Calculated properties

Within r²SCAN+rVV10//rev-vdW-DF2, the bond scission of adsorbed CHCCHCHCC that gives CCCHCHCC* and H* on molybdenum (110) (remark: not checked against measurements) is found to have a reaction energy for separately adsorbed reactants and products of 0.00 eV. Within optB88-vdW//rev-vdW-DF2, the surface reaction WBr5* + Al* ⟶ WBr4* + AlBr* on the W(110) slab (remark: this method puts whole depositions too far uphill) is found to have a reaction energy for separately adsorbed reactants and products of -0.83 eV. Within rev-vdW-DF2, the reaction Cu(Me-amd)* + O* → Cu(CH3NC(CH3)NCH2)* + OH* on Cu(111) (Me-amd: N,N'-dimethylacetamidinate) (remark: this method puts whole depositions too far uphill) is found to have a reaction energy for separately adsorbed reactants and products of 0.03 eV. The reaction O-H* + HBpin → O-B(pin)* + H2 (HBpin = pinacolborane) on amorphous SiO2 with 4.1 OH per nm² (1.45 nm² cell) was studied in optB88-vdW//r²SCAN+rVV10 (remark: not checked against measurements; one patch of a glass that a learned potential made; the slab has a lower form), where its ΔE$_{rxn}$ (separated reactants → adsorbed products) equals -1.06 eV, its reaction energy including product desorption, relative to the separated reactants equals -0.98 eV and its gaseous product desorption energy equals 0.09 eV. Within optB88-vdW//r²SCAN+rVV10, the reaction RuO4 → RuO3* + O* at a full inhibitor layer of CF3COOH (bound by CF3COOH → C2O2F3* + ½ H2; 6.3 per nm²), less one molecule per cell, on Ru(0001) (clean surface) (in-plane cell area 1.57 nm²) (remark: not checked against measurements; the inhibitors move aside, over an unknown barrier) is found to have a ΔE$_{rxn}$ (separated reactants → adsorbed products) of -4.18 eV. Within rev-vdW-DF2, the reaction HCl* + O* → OH* + Cl* on Al/Ir-terminated IrAl(110) (remark: not checked against measurements) is found to have a reaction energy for separately adsorbed reactants and products of -0.97 eV. Within rev-vdW-DF2, the reaction Sc(C2H5)Br2* → Sc(C2H4)Br2* + H* on Al/Sc-terminated Al3Sc(111) (remark: this method puts whole depositions too far uphill) is found to have a reaction energy for separately adsorbed reactants and products of 0.08 eV. The reaction [C6H5S]* + HfCp(NMe2)3 → NMe2* + [C6H5S]Hf(C5H5)(NMe2)2 (HfCp(NMe2)3 = (cyclopentadienyl)tris(dimethylamido)hafnium) at a full inhibitor layer of benzenethiol (bound by PhSH + OH* → C6H5S* + H2O; 4.2 per nm²) on amorphous HfO$_2$ film surface with an areal OH density of 6.7/nm² (in-plane cell area 1.19 nm²) was studied in optB88-vdW//r²SCAN+rVV10 (remark: not checked against measurements; one patch of a glass that a learned potential made), where its ΔE$_{rxn}$ (separated reactants → adsorbed products) equals -0.90 eV and its reaction energy including product desorption, relative to the separated reactants equals 0.15 eV. The reaction Ru(tmm)(CO)3 → Ru(tmm)(CO)2* + CO (Ru(tmm)(CO)3 = tricarbonyl(trimethylenemethane)ruthenium) at a full inhibitor layer of bis(dimethylamino)dimethylsilane (bound by SiMe2(NMe2)2 + H* → SiC4H12N* + C2H7N; 1.8 per nm²), less one molecule per cell, on amorphous Al$_2$O$_3$ film surface with an areal OH density of 7.2/nm² (in-plane cell area 1.11 nm²) was studied in r²SCAN+rVV10 (remark: not checked against measurements; one patch of a glass that a learned potential made; the slab has a lower form), where its ΔE$_{rxn}$ (separated reactants → adsorbed products) equals 0.11 eV and its reaction energy including product desorption, relative to the separated reactants equals 0.46 eV. Within r²SCAN+rVV10//rev-vdW-DF2, the bond-breaking step that turns adsorbed Al(CH$_3$)$_3$F into adsorbed Al(CH$_3$)$_3$ plus fluorine adatom on Al/Rh-terminated RhAl(110) (remark: this method puts whole depositions too far uphill) is found to have a reaction energy for separately adsorbed reactants and products of 0.16 eV. The etch step (*Si)2(*SiH)SnH + F2(g) → (*Si)(*SiH)SnHF + *SiF (F2 breaking the Sn-Si back bond; Sn in place of the reacting Si atom) on Si(100)(2×1) with two H atoms per dimer (one on each Si) (A$_{cell}$ = 1.18 nm²) was studied in RPBE//r²SCAN+rVV10 (remark: not checked against measurements), where its energy of reaction (infinitely separated reactants to product) equals -5.38 eV. Within r²SCAN+rVV10//rev-vdW-DF2, the reaction Mo(HCl)NCl2* → MoNCl2* + HCl* on Mo/N-terminated β-Mo2N(001) (remark: this method puts whole depositions too far uphill; a bond is so stretched that an adsorbate may be little more than its pieces) is found to have a reaction energy for separately adsorbed reactants and products of 0.03 eV. CCHNC* dissociation into CHC* and CN* on the Co/Si-terminated CoSi(100) surface was studied in rev-vdW-DF2 (remark: not checked against measurements), where its reaction energy for separately adsorbed reactants and products equals 0.42 eV. Within RPBE//r²SCAN+rVV10, the etch step *OH + *OH → *O + H2O(g) (H2O forming from OH and a neighbouring OH; once the site has reacted with 2 HCl) on pristine NiO(100) surface (1.38 nm² slab cell) (remark: not checked against measurements; no Hubbard U; the initial surface may have a lower form) is found to have a ΔE$_r$ for forming the separated products of 0.31 eV and a reaction energy to the adsorbed products, before desorption of 0.68 eV. the reaction CH3NH2* → CH3NH* + H* on Si-terminated tetragonal WSi2(112) was studied in optB88-vdW//rev-vdW-DF2 (remark: not checked against measurements), where its reaction energy for separately adsorbed reactants and products equals -0.62 eV. the bond scission of adsorbed CH$_2$CHCCH that gives CHCHCCH* and H* on rhodium (211) was studied in optB88-vdW//rev-vdW-DF2 (remark: not checked against measurements), where its reaction energy for separately adsorbed reactants and products equals 0.04 eV.